Within PBEsol, Mn4AgC2As (P-6m2, No. 187) is found to have a formation enthalpy of -0.04 eV/atom.

Sc3Au2Zn4 (C2/m, No. 12) was studied in SevenNet-0 (machine-learned potential), where its formation enthalpy equals -0.57 eV/atom.

Within PBEsol, ordered Cs1.5Rb0.5Se (I-42d, No. 122) is found to have a formation enthalpy of -1.08 eV/atom.

L10 FeNi2Ga (I4/mmm, No. 139) was studied in r2SCAN (remark: doubtful: it relaxed to a cell whose proportions differ from the given one's by over 8%), where its formation enthalpy equals -0.25 eV/atom.